Calculated properties

MgRhF6 [P312] by r²SCAN and HSE06 => strongest infrared line 560 cm-1, strongest infrared line's intensity 1050 km/mol, total infrared intensity 2574 km/mol, highest polar longitudinal frequency 684 cm-1
C4H4O4N2 [P21/c] by r²SCAN+rVV10 and r²SCAN => strongest infrared line 1345 cm-1, strongest infrared line's intensity 1122 km/mol, total infrared intensity 4262 km/mol, highest polar longitudinal frequency 3229 cm-1
BaMgO2 [Cmcm] by r2SCAN => strongest infrared line 462 cm-1, strongest infrared line's intensity 439 km/mol, total infrared intensity 2371 km/mol, highest polar longitudinal frequency 699 cm-1
Li4TeO5 [P-1] by r2SCAN => strongest infrared line 362 cm-1, strongest infrared line's intensity 732 km/mol, total infrared intensity 5760 km/mol, highest polar longitudinal frequency 797 cm-1
Co2(SeO3)F2 [Pnma] by r²SCAN+U and HSE06 => strongest infrared line 694 cm-1, strongest infrared line's intensity 796 km/mol, total infrared intensity 3197 km/mol, highest polar longitudinal frequency 816 cm-1
wolframite-type InVO4 [P2/c] by r2SCAN => strongest infrared line 670 cm-1, strongest infrared line's intensity 2040 km/mol, total infrared intensity 8389 km/mol, highest polar longitudinal frequency 864 cm-1
LuRhO3 [Pnma] by r2SCAN => strongest infrared line 617 cm-1, strongest infrared line's intensity 431 km/mol, total infrared intensity 2928 km/mol, highest polar longitudinal frequency 670 cm-1
perovskite Mn2FeSbO6 by r²SCAN+U and HSE06 => strongest infrared line 391 cm-1, strongest infrared line's intensity 1095 km/mol, total infrared intensity 8644 km/mol, highest polar longitudinal frequency 734 cm-1
BaMnSnF6 [P3] by r²SCAN+U and HSE06 => strongest infrared line 81 cm-1, strongest infrared line's intensity 729 km/mol, total infrared intensity 2493 km/mol, highest polar longitudinal frequency 443 cm-1
Ca2BiInO6 [P21/c] by r2SCAN => strongest infrared line 378 cm-1, strongest infrared line's intensity 1001 km/mol, total infrared intensity 7143 km/mol, highest polar longitudinal frequency 654 cm-1
Ca3Ta2O8 [Cmce] by r2SCAN => strongest infrared line 715 cm-1, strongest infrared line's intensity 1778 km/mol, total infrared intensity 8992 km/mol, highest polar longitudinal frequency 871 cm-1
MgHg2Se2S [Cmc21] by r²SCAN+rVV10 and r²SCAN => strongest infrared line 333 cm-1, strongest infrared line's intensity 291 km/mol, total infrared intensity 1694 km/mol, highest polar longitudinal frequency 377 cm-1